Calculated properties

Calculations on an O atom (bonded to 1 Ga at 1.88 Å, 1 Zn at 1.99 Å and 1 In at 2.17 Å; 4.3 Å into the amorphous InGa3Zn2O8 from the interface) in a stack of bilayer of a-Al2O3 on top of a-InGa3Zn2O8 with HSE (remark: one small model of the interface) yield a net charge on O from ground-state IAO population analysis of -0.96 e.
With ωB97X-D3(BJ), we obtain for gaseous ReS⁺ (quintet, cation of: rhenium monosulfide) an E_ZPE of 0.032 eV and a harmonic vibrational wavenumber of 511 cm^-1.
Calculations on the SiHCl3/TiN(100) adsorption system with a bare substrate (adsorbed as the whole molecule, 0.86 per square nanometre) with vdW-DF2 (remark: at best metastable, as a reacted form is lower in r2SCAN+rVV10) yield a shortest interfacial Si-N bond, adsorbate Si to substrate N of 1.72 Å.
With HSE, we obtain for C on Al's site next to N on O's site in α-Al2O3 in R-3c (charge +1, spin 1/2, about C1 symmetry, nucleus: O with 4 Al at 1.83 to 1.97 Å, 2.66 Å from the atom with the most spin) (remark: this charge is never the stable one) an a_iso(¹⁷O) of -6.53 MHz, an anisotropic ¹⁷O hyperfine coupling constant b (A∥ = a + 2b) of -5.15 MHz, a ¹⁷O quadrupolar coupling constant CQ of 2.32 MHz, a nuclear quadrupole coupling asymmetry η of 0.49, an atomic spin population (Voronoi partitioning) of 0.028 electrons and a s-orbital spin population in the atom's PAW sphere of 0.001 electrons.
Calculations on randomly placed Cl atoms on C sites in TiC in Fm-3m (2.9 per 100 lattice sites, or 6% of the C sites) with r2SCAN on PBEsol geometries yield an approximate Ti share of the projected DOS at the Fermi level of 80 %, an approximate C share of the projected DOS at the Fermi level of 19 % and an approximate Cl share of the projected DOS at the Fermi level of 1 %.
With rev-vdW-DF2, we obtain for Ti(NMe2)4 adsorbed on bare NiSi(010), in the setting Pnma, whose b is the shortest axis (adsorbed as the whole molecule, 0.44 per square nanometre) (remark: not checked against measurements; the thin slab distorts; the surface is metastable, as it has a lower form) an E_slab+ads − E_slab − E_ads,free of -2.37 eV.
With PBE0-D3(BJ), we obtain for gaseous Ga(CF3)Cl2 a Ga-C bond distance, center to ligand of 2.012 Å, a Ga-Cl bond distance, center to ligand of 2.107 Å, an intrinsic atomic orbital charge on the central Ga of 0.81 e and a net Bader charge on the Ga center of 1.52 e.
With r2SCAN+rVV10, we obtain for wurtzite AlN alloyed with Sb at 16.7% of the cation sites (fully relaxed Al40Sb8N48 supercell, one special quasi-random structure) a density of 4.180 g cm⁻³, an effective polar phonon frequency for E ⊥ c of 460 cm^-1 and an effective IR-active phonon frequency for E ∥ c of 433 cm^-1.